First-principles data

compound & space group & case & method & remark & result \\
\hline
TiSi2O6 & C222 & biaxially strained by +1.5% in the (001) plane & rigid-ion Morse (force field) & - & E_strained − E_unstrained 2.532 meV/atom; mean in-plane stress (negative in compression) 1.736 GPa \\
Cd5ZnS6 & R3 & -3% biaxial strain in the (0001) plane & GGA-PBEsol & doubtful & E_strained − E_unstrained 14.80 meV/atom \\